First-principles data

## monoclinic W$_3$S$_4$Se$_2$ (space group Cm, monoclinic), V$_{S}^{×}$ (site 3 of 4), 27-atom cell, μ$_i$ = μ$_i$(pure element)
PBE results
remark: doubtful: it includes the strain energy of another functional's geometry
defect formation energy: 3.02 eV

## orthorhombic Sn$_3$Ag$_{12}$Sb (space group Pmm2, orthorhombic), V$_{Sn}^{×}$ (site 1 of 3), 32-atom cell, μ$_i$ = μ$_i$(pure element)
SevenNet-0 (machine-learned potential) results
defect formation energy: 1.04 eV

## hexagonal VWN$_2$ (space group P6$_3$/mmc, hexagonal), Vac$_{W}^{×}$, 32-atom cell, μ$_i$ = μ$_i$(pure element)
SevenNet-l3i5 (machine-learned potential) results
defect formation energy: 1.44 eV

## Sn$_2$ZrS$_6$, V$_{Sn}^{×}$ in a sheet, 27-atom cell, μ$_i$ = μ$_i$(pure element)
PET-OMat-S (machine-learned potential) results
defect formation energy: 2.94 eV

## CoNiSi4 (space group P4/mmm), neutral Ni vacancy, 24-atom cell, from the pure elements
PBEsol results
remark: doubtful: it includes the strain energy of another functional's geometry
defect formation energy: 2.77 eV

## hexagonal WNbS$_4$ (space group P$\bar{6}$m2, hexagonal), V$_{W}^{×}$, 24-atom cell, μ$_i$ = μ$_i$(pure element)
optB86b-vdW results
remark: doubtful: it includes the strain energy of another functional's geometry
defect formation energy: 6.11 eV

## cubic perovskite cesium cadmium fluoride, point defect V_{Cs}×, 40-atom cell, from the pure elements
PBEsol results
remark: doubtful: it includes the strain energy of another functional's geometry
defect formation energy: 6.08 eV

## rhombohedral ZnGaInO$_4$ (space group R3m, rhombohedral), V$_{O}^{×}$ (next to 3 In and 1 Zn), 28-atom cell, μ$_i$ = μ$_i$(pure element)
LDA results
remark: doubtful: it includes the strain energy of another functional's geometry
defect formation energy: 4.63 eV

## CoNi3Si8 (space group C2/m), neutral Ni vacancy (site 1 of 2), 36-atom cell, from the pure elements
LDA results
remark: doubtful: it includes the strain energy of another functional's geometry
defect formation energy: 2.88 eV

## trigonal W$_2$SSe$_2$Te (space group P3m1, trigonal), V$_{Se}^{×}$ (site 1 of 2), 24-atom cell, μ$_i$ = μ$_i$(pure element)
r2SCAN+D3(BJ) results
defect formation energy: 3.20 eV

## CrMoCN (space group Pmm2), neutral Mo-on-Cr antisite, 32-atom cell, from the pure elements
PET-OMat-S (machine-learned potential) results
defect formation energy: 0.01 eV

## HfTaN2 (space group P-6m2), neutral N interstitial, 36-atom cell, from the pure elements
r²SCAN results
remark: doubtful: two programs disagree under PBEsol
defect formation energy: 3.35 eV

## cubic ordered Ta$_{0.75}$Nb$_{0.25}$ (space group Fm$\bar{3}$m, cubic), V$_{Ta}^{×}$ (next to 8 Ta), 32-atom simulation cell, Ta-rich chemical potentials
PBEsol results
defect formation energy: 3.12 eV

## rhombohedral SrBa$_2$P$_2$O$_8$ (space group R$\bar{3}$m, rhombohedral), He$_{i}^{×}$, 26-atom cell, μ$_i$ = μ$_i$(pure element)
PBEsol results
defect formation energy: 1.08 eV

## 4H hexagonal Ag, V$_{Ag}^{×}$ (site 1 of 2), 36-atom cell, μ$_i$ = μ$_i$(pure element)
MACE-MPA-0 (machine-learned potential) results
defect formation energy: 0.78 eV

## triclinic In$_6$P$_3$As$_2$Sb (space group P1, triclinic), In$_{i}^{×}$, 24-atom cell, μ$_i$ = μ$_i$(pure element)
revTPSS results
remark: doubtful: it includes the strain energy of another functional's geometry
defect formation energy: 2.54 eV

## MgZnO2 (space group C2/m), neutral O vacancy (next to 4 Mg and 2 Zn), 24-atom cell, from the pure elements
r2SCAN+D4 results
remark: doubtful: it includes the strain energy of another functional's geometry
defect formation energy: 6.23 eV

## Bi$_2$Sb$_2$Se$_3$Te$_3$, V$_{Se}^{×}$ (next to 3 Bi and 3 Sb) in a sheet, 20-atom cell, μ$_i$ = μ$_i$(pure element)
PBE results
defect formation energy: 1.81 eV

## trigonal ZrHfS$_2$Te$_2$ (space group P3m1, trigonal), Hf$_{Zr}^{×}$, 24-atom cell, μ$_i$ = μ$_i$(pure element)
MACE-MPA-0 (machine-learned potential) results
remark: doubtful: it includes the strain energy of another functional's geometry
defect formation energy: 0.03 eV

## rhombohedral ordered In$_{0.5}$Ga$_{0.5}$S (space group R3m, rhombohedral), Ga$_{In}^{×}$, 28-atom cell, μ$_i$ = μ$_i$(pure element)
PBEsol+D3(BJ) results
remark: doubtful: it includes the strain energy of another functional's geometry
defect formation energy: -0.29 eV

## tetragonal Ni$_5$CoFeMn (space group P4/mmm, tetragonal), Co$_{Ni}^{×}$ (next to 4 Mn and 8 Ni), 32-atom cell, μ$_i$ = μ$_i$(pure element)
PBEsol results
defect formation energy: 0.29 eV

## hexagonal Ta$_2$N (space group P$\bar{3}$1m, trigonal), V$_{Ta}^{×}$, 27-atom simulation cell, N-rich chemical potentials
PET-MAD-S 1.6 (machine-learned potential) results
defect formation energy: 0.91 eV

## Ti2TaNbRu4 (space group R-3m), neutral Nb-on-Ru antisite (next to 1 Nb, 3 Ta and 4 Ti), 32-atom cell, from the pure elements
PBEsol results
defect formation energy: -0.07 eV

## Ag3Cu3AlSn (space group Pm), neutral Al-on-Cu antisite (site 3 of 3), 32-atom cell, from the pure elements
PBE results
defect formation energy: -0.11 eV

## trigonal GaCu$_2$ScO$_4$ (space group P$\bar{3}$m1, trigonal), Ga$_{Sc}^{×}$, 32-atom cell, μ$_i$ = μ$_i$(pure element)
r2SCAN+D3(BJ)-ATM results
defect formation energy: 4.46 eV

## tetragonal ordered W$_{0.5}$Mo$_{0.5}$O$_3$ (space group P4mm, tetragonal), Mo$_{W}^{×}$, 32-atom cell, μ$_i$ = μ$_i$(pure element)
PBEsol results
defect formation energy: 0.82 eV

## Cs2GeCl6 (space group Fm-3m), neutral Ge vacancy, 36-atom cell, from the pure elements
SevenNet-l3i5 (machine-learned potential) results
defect formation energy: 6.63 eV

## cubic Ta$_3$HfC$_4$ (space group Pm$\bar{3}$m, cubic), V$_{Ta}^{×}$, 32-atom cell, μ$_i$ = μ$_i$(pure element)
PBEsol results
remark: doubtful: it includes the strain energy of another functional's geometry
defect formation energy: 5.30 eV

## tetragonal GaAs (space group I$\bar{4}$m2, tetragonal), V$_{As}^{×}$, in-plane strain: +1% biaxial, plane: (001), cell size: 32 atoms, μ_As at the As-rich limit
PET-MAD-S 1.6 (machine-learned potential) results
defect formation energy: 3.55 eV

## trigonal ordered PtS$_{0.4}$Se$_{1.6}$ (space group P$\bar{3}$m1, trigonal), Se$_{S}^{×}$, 45-atom cell, μ$_i$ = μ$_i$(pure element)
r²SCAN results
remark: doubtful: it includes the strain energy of another functional's geometry
defect formation energy: 0.03 eV

## trigonal WSiC$_2$ (space group P3m1, trigonal), C$_{W}^{×}$ (site 2 of 2), 32-atom cell, μ$_i$ = μ$_i$(pure element)
PBE results
defect formation energy: 1.95 eV

## orthorhombic W$_3$Ge$_2$Si$_4$ (space group Fmm2, orthorhombic), V$_{W}^{×}$ (next to 2 Ge and 8 Si), 27-atom cell, μ$_i$ = μ$_i$(pure element)
PBE results
defect formation energy: 2.72 eV